Computed values

crystal & system & functional & remark & result \\
\hline
N diffusion along the Σ7 (0001) twist grain boundary in hcp Ru & - & DFT-PBEsol & the same calculation in r2SCAN missed its lab check & activation energy including any defect formation (along [3-1-20]) 1.76 eV; activation energy including any defect formation (along [-15-40]) 1.76 eV; activation energy in the easiest direction minus the bulk's 0.69 eV; activation energy in the easiest direction minus the bulk's, plus the segregation energy -0.82 eV \\
Si diffusion along the Σ7 (321)[-111] symmetric tilt grain boundary in bcc Mo & - & DFT (r2SCAN) & this method missed its lab check & activation energy including any defect formation (along [-111]) 1.20 eV; activation energy including any defect formation (along [1-45]) 3.99 eV; activation energy in the easiest direction minus the bulk's -3.04 eV; activation energy in the easiest direction minus the bulk's, plus the segregation energy -4.05 eV \\
N diffusion along the coincidence interface of Cu(111) with Ti-terminated TiN(111) & matched at 4:3 surface cells, rotated by 30°, TiN strained by -2.4% and -2.4% & RPBE & the same calculation in r2SCAN missed its lab check; an idealized interface & activation energy including any defect formation (along [-101]) 0.70 eV; activation energy including any defect formation (along [1-21]) 0.70 eV; activation energy in the easiest direction minus the bulk's -0.16 eV; activation energy in the easiest direction minus the bulk's, plus the segregation energy -3.06 eV \\
diffusion of Pt along the fcc Rh Σ5 (310)[001] symmetric tilt GB & - & DFT (r2SCAN) & this method missed its lab check & activation energy including any defect formation (along [1-30]) 1.68 eV \\
intragranular diffusion of Sn in bulk Cu & - & DFT-PBEsol & the same calculation in r2SCAN missed its lab check & activation energy including any defect formation 1.77 eV \\
diffusion of B along the Σ3 (112) symmetric tilt grain boundary with a [1$\bar{1}$0] tilt axis in bcc W & - & DFT-PBEsol & the same calculation in r2SCAN missed its lab check & activation energy including any defect formation (along [1-10]) 2.42 eV; activation energy including any defect formation (along [11-1]) 2.77 eV; activation energy in the easiest direction minus the bulk's 0.81 eV; activation energy in the easiest direction minus the bulk's, plus the segregation energy -0.82 eV \\
H diffusion along the coincidence interface of Ru(0001) with β-Si3N4(0001) & matched at 25:3 surface cells, rotated by 30°, Si3N4 strained by 2.6% and 2.6% & DFT-PBEsol & the same calculation in r2SCAN missed its lab check; an idealized interface & activation energy including any defect formation (along [2-1-10]) 0.92 eV; activation energy including any defect formation (along [01-10]) 0.92 eV; activation energy in the easiest direction minus the bulk's 0.33 eV; activation energy in the easiest direction minus the bulk's, plus the segregation energy -0.30 eV \\
H diffusion along the coincidence interface of Ru(0001) with Al-terminated α-Al2O3(0001) & matched at 3:1 surface cells, rotated by 30°, Al2O3 strained by -1.6% and -1.6% & RPBE & the same calculation in r2SCAN missed its lab check; an idealized interface; some host atoms leave their sites in the lowest form; the cell's two interfaces act on each other across the thin layer & activation energy including any defect formation (along [2-1-10]) 0.43 eV; activation energy including any defect formation (along [01-10]) 0.43 eV \\